Cs3BiV2O8 (P-3m1) / HSE06 hybrid DFT / computed smallest direct gap 4.77 eV / computed fundamental gap including spin–orbit effects 4.10 eV / computed direct gap Eg,dir with spin-orbit coupling included 4.10 eV
C15H12Br2O (No. 9) / HSE06 hybrid DFT / computed smallest direct gap 3.88 eV / computed fundamental gap including spin–orbit effects 3.85 eV
BaLaAgTe2S (No. 63) / HSE06 hybrid DFT / computed smallest direct gap 2.10 eV / computed fundamental gap including spin–orbit effects 1.43 eV / computed direct gap Eg,dir with spin-orbit coupling included 1.99 eV
CaTi4Se8 (No. 166) / HSE06 hybrid DFT / computed smallest direct gap 0.36 eV
ordered K0.5Li0.5I0.5Cl0.5 (No. 156) / HSE06 hybrid DFT / computed smallest direct gap 5.57 eV / computed fundamental gap including spin–orbit effects 5.22 eV / computed direct gap Eg,dir with spin-orbit coupling included 5.22 eV
BaPtSbO6 (No. 149) / HSE06 hybrid DFT / computed smallest direct gap 1.12 eV
AcPtPuO6 (P-31c) / HSE06 hybrid DFT / computed smallest direct gap 2.65 eV
Sr2Ag2USe5 (No. 12) / HSE06 hybrid DFT / computed smallest direct gap 2.01 eV
NaTl2InCl4 (No. 10) / HSE06 hybrid DFT / computed smallest direct gap 2.07 eV / computed fundamental gap including spin–orbit effects 1.88 eV / computed direct gap Eg,dir with spin-orbit coupling included 1.92 eV
PbCuCoF6 (No. 15) / r2SCAN+U / computed smallest direct gap 1.29 eV / computed fundamental gap including spin–orbit effects 1.28 eV
CsNaHfSe3 (No. 63) / HSE06 hybrid DFT / computed smallest direct gap 2.48 eV / computed fundamental gap including spin–orbit effects 2.43 eV / computed direct gap Eg,dir with spin-orbit coupling included 2.46 eV
Rb2KMn2F7 (No. 139) / HSE06 hybrid DFT / computed smallest direct gap 5.06 eV
C11H13Cl2N3O8 (P21) / HSE06 hybrid DFT / computed smallest direct gap 3.73 eV / computed fundamental gap including spin–orbit effects 3.65 eV
Ca2CoO4 (No. 71) / HSE06 hybrid DFT / computed smallest direct gap 0.96 eV
RbKUCl6 (No. 163) / HSE06 hybrid DFT / computed smallest direct gap 3.33 eV
SrTa2V2O11 (No. 8) / GW (G0W0 from r2SCAN) / computed smallest direct gap 4.76 eV / VBM quasiparticle weight Z 0.74 / Z(CBM) 0.77 / computed fundamental gap including spin–orbit effects 4.69 eV / computed direct gap Eg,dir with spin-orbit coupling included 4.69 eV